{"compound": "orthorhombic ZnGeN2", "space_group": "Pna21", "method": "revPBE+D3(BJ)", "remark": "doubtful: it includes the strain energy of another functional's geometry", "formation energy [eV per atom]": -0.25}
{"compound": "YAl2Ge2 (yttrium aluminum germanide)", "space_group": "No. 164", "method": "DFT (PBEsol)", "formation energy [eV per atom]": -0.45}
{"compound": "LaIrSi3 (lanthanum iridium silicide)", "space_group": "No. 107", "method": "DFT (PBE)", "remark": "doubtful: it includes the strain energy of another functional's geometry", "formation energy [eV per atom]": -0.79}
{"compound": "NaLi3Nb4N8 (sodium lithium niobium nitride)", "space_group": "No. 166", "method": "MACE-MPA-0 (machine-learned potential)", "formation energy [eV per atom]": -0.85}
{"compound": "aluminum chloride (AlCl3)", "space_group": "No. 12", "experiment": "formation enthalpy -704.2 kJ/mol, or -1.825 eV/atom (298.15 K)", "method": "DFT-LDA", "formation energy [eV per atom]": -1.90}
{"compound": "Co3NiPtCu3Al8", "space_group": "No. 25", "method": "DFT (PBEsol)", "formation energy [eV per atom]": -0.52}
{"compound": "La3PTe2", "space_group": "No. 139", "method": "PBE+D3", "remark": "doubtful: it includes the strain energy of another functional's geometry", "formation energy [eV per atom]": -1.61}
{"compound": "CsTlClI", "space_group": "No. 99", "method": "DFT (PBE)", "formation energy [eV per atom]": -1.39}
{"compound": "Sn3GeTe4Se4", "system": "sheet", "method": "DFT (PBEsol)", "formation energy [eV per atom]": -0.11}
{"compound": "CsK3Ag2Bi2", "space_group": "Pm", "method": "PBE+D3(BJ)", "formation energy [eV per atom]": -0.32}
{"compound": "ordered MoS1.5Se0.5", "space_group": "No. 31", "method": "DFT-LDA", "remark": "doubtful: it includes the strain energy of another functional's geometry", "formation energy [eV per atom]": -1.01}
{"compound": "YAgTe2 (yttrium silver telluride)", "space_group": "No. 113", "method": "DFT (PBE)", "remark": "doubtful: it includes the strain energy of another functional's geometry", "formation energy [eV per atom]": -0.92}
{"compound": "SnPbSi6C4Ge4", "space_group": "No. 6", "method": "DFT (PBE)", "formation energy [eV per atom]": 0.41}
{"compound": "Pt3Au intermetallic", "space_group": "No. 221", "method": "DFT (PBEsol)", "formation energy [eV per atom]": 0.06}
{"compound": "Pb3SiGe2Sn2", "space_group": "No. 42", "method": "PW91", "remark": "doubtful: it includes the strain energy of another functional's geometry", "formation energy [eV per atom]": 0.24}
{"compound": "In2AlGaO6 (indium aluminum gallium oxide)", "space_group": "No. 146", "method": "SevenNet-l3i5 (machine-learned potential)", "formation energy [eV per atom]": -1.93}
{"compound": "LaBi2Pb intermetallic", "space_group": "No. 123", "method": "DFT (PBEsol)", "formation energy [eV per atom]": -0.58}
{"compound": "ordered RuP0.5As0.5", "space_group": "No. 26", "method": "SevenNet-l3i5 (machine-learned potential)", "formation energy [eV per atom]": -0.40}
{"compound": "SrZn2Sb2 (strontium zinc antimonide)", "space_group": "No. 164", "method": "MACE-MPA-0 (machine-learned potential)", "formation energy [eV per atom]": -0.49}
{"compound": "Li4SeSO8", "space_group": "No. 2", "method": "PBE+D3", "remark": "doubtful: it includes the strain energy of another functional's geometry", "formation energy [eV per atom]": -1.76}
{"compound": "rutile tin dioxide", "experiment": "formation enthalpy -138.8 kcal/mol (rutile)", "method": "SevenNet-0 (machine-learned potential)", "formation energy [eV per atom]": -1.69}
{"compound": "LaAuO2 (lanthanum gold oxide)", "space_group": "No. 166", "method": "PBEsol+D3", "formation energy [eV per atom]": -2.23}
{"compound": "Mg3Br4Cl2", "system": "sheet", "method": "r2SCAN+D3(BJ)", "remark": "doubtful: it includes the strain energy of another functional's geometry", "formation energy [eV per atom]": -1.97}
{"compound": "BiSb3Te6", "space_group": "Cm", "method": "MACE-MPA-0+D3(BJ) (machine-learned potential)", "formation energy [eV per atom]": -0.17}